{"compound": "VO", "space_group": "Cmcm", "method": "r²SCAN+U+rVV10", "magnetic moment [μB per atom]": 0.00}
{"compound": "magnesium metaborate (MgB2O4)", "space_group": "I-4", "method": "r²SCAN", "magnetic moment [μB per atom]": 0.00}
{"compound": "barium gold oxide BaAu2O2", "space_group": "I4_1/amd", "method": "HSE", "calculated E_g [eV]": 2.52}
{"compound": "LaZrO2N", "space_group": "Pnma", "method": "GGA-PBE", "ΔH_f [eV/atom]": -2.74}
{"compound": "(S2F3)(As2F11)", "space_group": "P1", "method": "r²SCAN+D4", "calculated min. direct gap [eV]": 3.79}
{"compound": "lutetium oxyfluoride (LuOF)", "space_group": "P4/nmm", "method": "vdW-DF-cx", "ρ [g/cm3]": 10.62}
{"compound": "titanium manganese arsenide TiMnAs", "space_group": "P-62m", "method": "r²SCAN", "calculated E_g [eV]": 0.00}
{"compound": "intermetallic Y2In3Sn3", "space_group": "Pmmm", "method": "r²SCAN", "ΔH_f [eV/atom]": -0.48}
{"compound": "manganese hafnium oxide MnHfO3", "space_group": "R-3", "method": "r²SCAN", "atomic volume [Å3/atom]": 12.1}
{"compound": "CsSmPb", "space_group": "P4/nmm", "method": "r²SCAN", "remark": "4f levels left out", "calculated E_g [eV]": 0.21}
{"compound": "indium(I) bromide (InBr)", "space_group": "Cmcm", "method": "DD-r²SCANH with spin-orbit coupling", "lowest direct band-to-band transition energy minus band gap in DD-r2SCANH [eV]": 0.48}
{"compound": "calcium yttrium manganese oxide CaYMn2O6", "space_group": "P2_1/m", "method": "r²SCAN+U", "magnetic moment [μB per atom]": 0.70}
{"compound": "AgHgOBr", "space_group": "P21/c", "method": "HSE", "calculated E_g [eV]": 1.90}
{"compound": "intermetallic Au2Ga", "space_group": "Cmc2_1", "method": "r²SCAN", "magnetic moment [μB per atom]": 0.00}
{"compound": "NaTl2Bi", "space_group": "F-43m", "method": "r²SCAN", "ρ [g/cm3]": 8.77, "decomposition energy ΔE_d (compound minus competing phases) [meV/atom]": 23, "cohesive energy (E_coh) [eV/atom]": 2.06, "total density of states (TDOS) at E_F [per eV per atom]": 0.04}
{"compound": "intermetallic ZrCo3Be2", "space_group": "P6/mmm", "method": "GGA-PBE", "magnetic moment [μB per atom]": 0.20}